First-principles data

F-43m InP containing 3.1×10²⁰ cm⁻³ of S_P defects (1.56% of P sites), ordered neutral dopants, r2SCAN+rVV10 lattice parameters of the pristine host, spin-orbit coupling neglected by TASK on r²SCAN geometries (remark: not checked against measurements) => EF − EC (rigid-band approximation, undoped host at the same electron concentration) 0.641 eV, density of states at the Fermi energy for a rigid-band model of the pristine host with equal electron density 2.7e+21 per eV per cm³